Computed values

Sc₂O₃ [#12] by DD-RSH-CAM -> theoretical minimum vertical band gap 7.393 eV [observed: Sc2O3 (Ia-3): band gap 5.7 eV]
HfSe₃ [#11], uniaxial [010] strain of +1.5%, laterally clamped by HSE06+D3(BJ) -> theoretical minimum vertical band gap 1.186 eV, strain energy 2.188 meV per atom, uniaxial tensile stress (negative in compression) 2.100 GPa
Ba2Y2O5 [C2/m] by DD-r2SCANH -> theoretical minimum vertical band gap 5.396 eV
Li₂BaAsP [#107] by r²SCAN -> theoretical minimum vertical band gap 0.756 eV